DFT results

Crystal  Space group  Case  Functional  Remark  Result
LiLa2FeO6  R-3  +0.75% uniaxial strain along [0001]  r²SCAN  not the ground state; doubtful  hole effective mass m_h* harmonically averaged over directions 1.681 mₑ
F6HfInNa  P312  (10-10) biaxial strain, ε = +2%  HSE  doubtful  hole effective mass m_h* harmonically averaged over directions 2.025 mₑ
C8H8N18O8  P-1  (001) biaxial strain, ε = +1%  rVV10  -  hole effective mass m_h* harmonically averaged over directions 5.134 mₑ; E_strain 0.239 meV per atom; average in-plane stress (σ_xx + σ_yy)/2 (tensile > 0) 0.374 GPa
BBe2Cl2KO3  R32  -  SCAN  -  hole effective mass m_h* harmonically averaged over directions 2.065 mₑ
Cd2Pb3S5  I4/mmm  (100) biaxial strain, ε = -0.75%  r²SCAN  -  hole effective mass m_h* harmonically averaged over directions 0.261 mₑ; E_strain 0.949 meV per atom; average in-plane stress (σ_xx + σ_yy)/2 (tensile > 0) -0.852 GPa
BaBiFSe2  P4/nmm  uniaxial strain ∥ [110]: +0.5%  GLLB-SC  -  hole effective mass m_h* harmonically averaged over directions 0.316 mₑ
C14H16N2Se6  P-1  pressurized to 4 GPa  LAK  -  hole effective mass m_h* harmonically averaged over directions 1.837 mₑ
CdHg4MgSe2Te4  C2  -  GGA-PBEsol  doubtful: it relaxed to a cell whose proportions differ from the given one's by over 8%  hole effective mass m_h* harmonically averaged over directions 0.511 mₑ
Br2CSe4  Pna2_1  uniaxial strain ∥ [010]: +0.75%  r²SCAN+D3(BJ)  doubtful: it relaxed to a cell whose proportions differ from the given one's by over 8%  hole effective mass m_h* harmonically averaged over directions 2.876 mₑ; E_strain 0.061 meV per atom; uniaxial normal stress (compression negative) 0.095 GPa
ClScTe  Pmmn  -  rev-vdW-DF2  doubtful  hole effective mass m_h* harmonically averaged over directions 0.309 mₑ
BrH3Pb  Cmc2_1  -  PBEsol+D3(BJ)  -  hole effective mass m_h* harmonically averaged over directions 0.764 mₑ
BiO3Sr  P2_1/c  (010) biaxial strain, ε = +3%  r²SCAN  doubtful  hole effective mass m_h* harmonically averaged over directions 1.000 mₑ
Ba3GeHfO7  I4mm  -  GGA-PBEsol  -  hole effective mass m_h* harmonically averaged over directions 4.457 mₑ
C28H22O2S4  P2_1/c  pressurized to 1.5 GPa  DFT-LDA  -  hole effective mass m_h* harmonically averaged over directions 1.338 mₑ
C14H12F12I2N2  P-1  pressurized to 4 GPa  rVV10  doubtful  hole effective mass m_h* harmonically averaged over directions 3.140 mₑ
AuCuRb2Se2  C2/m  -  DFT-LDA  -  hole effective mass m_h* harmonically averaged over directions 0.375 mₑ
C20H12I2N4O4  Cc  -  rVV10  -  hole effective mass m_h* harmonically averaged over directions 1.367 mₑ; Hill-averaged shear modulus G_H 3.29 GPa; Hill-averaged Young's modulus 8.99 GPa; isotropic Poisson ratio (VRH) 0.367
cadmium aluminate (CdAl2O4)  P2_1/m  (001) biaxial strain, ε = -1%  r²SCAN  doubtful  hole effective mass m_h* harmonically averaged over directions 0.971 mₑ
CrO8Rb3  I-42m  -  vdW-DF2  doubtful  hole effective mass m_h* harmonically averaged over directions 5.101 mₑ
BrCa4ClH6  C2/m  uniaxial strain ∥ [010]: +3%  MS0  -  hole effective mass m_h* harmonically averaged over directions 0.315 mₑ
Cu2HgS4Ti  I-42m  uniaxial strain ∥ [100]: +2.25%  WC  doubtful  hole effective mass m_h* harmonically averaged over directions 0.597 mₑ
GeO4Ti  I-4  (001) biaxial strain, ε = -0.75%  HSE  doubtful  hole effective mass m_h* harmonically averaged over directions 3.029 mₑ
Be3Mg3SeTe5  P3m1  -  SCAN+rVV10  -  hole effective mass m_h* harmonically averaged over directions 0.529 mₑ
C4H10Br2CuN10  P-1  -  HSEsol  doubtful  hole effective mass m_h* harmonically averaged over directions 4.760 mₑ
C4H16B5NO11  P1  (001) biaxial strain, ε = -0.75%  HSE06+D3  doubtful  hole effective mass m_h* harmonically averaged over directions 7.228 mₑ
Cs2S3Si  C2/m  -  r²SCAN  doubtful  hole effective mass m_h* harmonically averaged over directions 2.171 mₑ
AuCuO4Sr2  C2/m  -  MS-PBEl  doubtful  hole effective mass m_h* harmonically averaged over directions 2.095 mₑ
Rb2CaSn2Se4  C2/m  -  GGA-PBEsol  doubtful  hole effective mass m_h* harmonically averaged over directions 0.510 mₑ
BiNaO6Sn2  Cmm2  -  mBJ  doubtful  hole effective mass m_h* harmonically averaged over directions 2.181 mₑ
HfSe6Zr2  P-31c  under biaxial strain of +2% in the (0001) plane, other dimensions fixed  r²SCAN+D3(BJ)  -  hole effective mass m_h* harmonically averaged over directions 0.587 mₑ; E_strain 8.630 meV per atom; average in-plane stress (σ_xx + σ_yy)/2 (tensile > 0) 2.685 GPa
HI2Sc  R3m  +4.5% [1-100]/[0001] shear strain  M11-L  -  hole effective mass m_h* harmonically averaged over directions 1.105 mₑ
ClCsF6  R-3  -  DFT-LDA  -  hole effective mass m_h* harmonically averaged over directions 2.800 mₑ